Calculations on tetragonal Ir3HfLu2 [P4/mmm, tetragonal] with r²SCAN yield a reflectance trough wavelength of 440 nm and a dip reflectance of 36 %. Calculations on Sr2BeZrS5 [Cmc21] with HSE06 yield a calculated min. direct gap of 1.83 eV and a calculated band gap with SOC of 1.72 eV. Calculations on orthorhombic VUP [Pnma, orthorhombic] with r²SCAN yield an electronic DOS at the Fermi energy of 0.86 per eV per atom. Calculations on Pd3CuZn4 [P4/mmm] with r²SCAN yield an electronic DOS at the Fermi energy of 0.26 per eV per atom. Calculations on Ba9As4S15 [R3m] with r2SCAN+rVV10 shifted to the HSE06 gap yield a direct absorption onset at α = 1 μm⁻¹ of 2.93 eV, a calculated optical absorption onset relative to Eg of 0.18 eV, a direct absorption onset at α = 10 μm⁻¹ of 3.44 eV, a direct-transition absorption coefficient α(589 nm) of 0.00 per μm and a theoretical maximum power conversion efficiency of a 0.5 μm thick solar cell from direct absorption of 5.0 %. Calculations on La3Pd4Sb4 [Immm] with r²SCAN yield an average Bader volume of La of 23.5 Å³, an average Bader volume of Pd of 22.7 Å³ and an average Bader volume of Sb of 27.5 Å³. With r²SCAN, we obtain for tetragonal Pt2PdMgB [P4/mmm, tetragonal] an average Bader volume of Mg of 5.9 Å³, an average Bader volume of Pd of 18.4 Å³, an average Bader volume of Pt of 21.4 Å³ and an average Bader volume of B of 5.6 Å³. With r2SCAN+U, we obtain for Rb2PdPu3O12 [R-3] an absolute difference between majority- and minority-spin VBM energies of 0.31 eV and an onset of opposite-spin states above the bottom of the conduction band of 0.56 eV. With HSE06, we obtain for monoclinic RhSr2F8 [C2/m, monoclinic] a calculated band gap of 2.30 eV. Calculations on orthorhombic CuNi2Ta [Pmmn, orthorhombic] with r²SCAN yield a ΔHf of -0.21 eV/atom. With r²SCAN, we obtain for Zr3Zn3N [Fd-3m] an imaginary part of the interband dielectric function at 3 eV of 12 and an imaginary part of the interband dielectric function at 5 eV of 8.7. With r2SCAN shifted to the HSE06 gap, we obtain for orthorhombic TaCu3S4 [Pmn2_1, orthorhombic] a calculated optical absorption onset relative to Eg of 0.31 eV, a direct absorption onset at α = 10 μm⁻¹ of 2.34 eV, a direct-transition absorption coefficient α(589 nm) of 0.82 per μm and a theoretical maximum power conversion efficiency of a 0.5 μm thick solar cell from direct absorption of 17.5 %. Calculations on tetragonal RuLa2Se [P4mm, tetragonal] with r2SCAN+rVV10 yield an imaginary part of the interband dielectric function at 3 eV of 9.3 and an imaginary part of the interband dielectric function at 5 eV of 6.7. With r2SCAN shifted to the HSE06 gap, we obtain for monoclinic PtPdLa2O6 [C2/m, monoclinic] a calculated optical absorption onset relative to Eg of 0.78 eV, a direct absorption onset at α = 10 μm⁻¹ of 3.42 eV, a direct-transition absorption coefficient α(589 nm) of 0.00 per μm and a theoretical maximum power conversion efficiency of a 0.5 μm thick solar cell from direct absorption of 3.6 %. With r2SCAN+rVV10, we obtain for CaAu2BiSb [P21/m] an electronic DOS at the Fermi energy of 0.17 per eV per atom. With r²SCAN, we obtain for orthorhombic Ag3PO4 [Pmn2_1, orthorhombic] an elastic constant C44 of 7.5 GPa, an elastic constant C55 of 0.9 GPa and an elastic constant C66 of 28.0 GPa. With r²SCAN, we obtain for monoclinic WLu2O6 [C2/c, monoclinic] a zz component of the W electric-field-gradient tensor in its principal axis system of 29.4 ×10²¹ V/m² and an asymmetry parameter η of the W EFG tensor of 0.64. Calculations on orthorhombic SnZnAsP [I2_12_12_1, orthorhombic] with r²SCAN yield an average Bader volume of Zn of 15.5 Å³, an average Bader volume of Sn of 23.4 Å³, an average Bader volume of As of 29.2 Å³ and an average Bader volume of P of 27.5 Å³. With r²SCAN, we obtain for orthorhombic Pb2Mg6Ge [Immm, orthorhombic] a volume per atom of 24.8 Å³/atom. With r2SCAN+rVV10, we obtain for monoclinic C8H7NS [P2_1, monoclinic] an average Bader volume of C of 10.9 Å³, an average Bader volume of H of 6.3 Å³, an average Bader volume of N of 21.4 Å³ and an average Bader volume of S of 24.9 Å³. Calculations on cubic AgCo4Sc [F-43m, cubic] with r²SCAN yield a magnetization of 0.89 T and a spin polarization P at the Fermi energy of -66 %. With r²SCAN, we obtain for monoclinic Sn2AuSr [P2_1/m, monoclinic] an average Bader volume of Sr of 20.7 Å³, an average Bader volume of Au of 29.2 Å³ and an average Bader volume of Sn of 30.0 Å³. With r2SCAN+U, we obtain for Ba2SmMoO6 [P-1] (remark: 4f levels left out) a convex hull distance ΔE_hull of 0.0 meV per atom, a density ρ of 6.67 g/cm^3 and a non-4f contribution to the total magnetic moment of 0.00 μB per formula unit. With r2SCAN+rVV10, we obtain for Sr(ClO4)2·4H2O [P-1] an effective mass of electrons in the layer plane of 0.59 m_e, a conduction-band density-of-states effective mass of 0.56 m_e, a conduction-band effective DOS at room temperature of 1.1e+19 per cm³, a gap to the next-higher conduction band of 1.17 eV, a mh* of 22 m_e and an effective hole mass in the layer plane of 18 m_e.